dibarium ferrite (Imma) / r²SCAN+U / m_e* (DOS) 2.8 mₑ / CB effective density of states at 300 K 1.2e+20 cm⁻³ / spacing of the two lowest conduction bands in the spin channel of the CBM 0.04 eV / valence-band hole effective mass 0.86 mₑ / valence band DOS mass 1.9 mₑ / effective density of states for holes at T = 300 K 6.6e+19 cm⁻³
OsSi2 (Cmce) / r²SCAN / m_e* (DOS) 0.61 mₑ / CB effective density of states at 300 K 1.2e+19 cm⁻³ / E_CB2 − E_CB1 0.19 eV / valence-band hole effective mass 0.54 mₑ / valence band DOS mass 0.86 mₑ / effective density of states for holes at T = 300 K 2e+19 cm⁻³